DFT results

When Ga substituting for Sn in PdAuSn4 (P4/mmm) (1 in 16) is calculated with PBEsol, the substitution energy E_sub is -0.01 eV.